{"compound": "LiF", "experiment": "shear modulus = 51.5 GPa (treated as isotropic solid), Young's modulus = 110 GPa, Poisson's ratio = 0.225, C11 = 111 GPa (rock-salt, single crystal, 293 K), C44 = 63.64 GPa (NaCl type, single crystal, 298 K)", "method": "DFT-r2SCAN", "orientation-averaged shear modulus G [GPa]": 59.6, "polycrystalline Young's modulus E [GPa]": 145, "ν_iso": 0.212, "elastic stiffness coefficient c11 [GPa]": 147, "elastic stiffness coefficient c33 [GPa]": 147, "elastic stiffness coefficient c44 [GPa]": 69.6}
{"compound": "α-Ce3Al", "experiment": "a = 7.04, c = 5.451 Å (α, hexagonal)", "method": "HSEsol", "unit cell dimension a [Å]": 7.056, "unit-cell edge length c [Å]": 5.376}